DFT results

compound	case	functional	remark	²H quadrupole coupling C_Q (eQV_zz/h) [MHz]	EFG asymmetry parameter η
amorphous In-Ga-Zn oxide (In:Ga:Zn = 10:1:1)	H atom (of a hydroxyl; nearest O at 0.989 and 1.79 Å; its O has In at 2.14 Å (which has 6 O), In at 2.25 Å (6 O), In at 2.30 Å (6 O)) at interstitial H (charge +1; as a hydroxyl; nearest metals In at 2.4 Å, In at 2.6 Å, In at 2.7 Å, In at 2.8 Å and In at 3.1 Å)	r²SCAN	such values missed their lab check, which had only other elements; a learned potential made the glass	0.225	0.06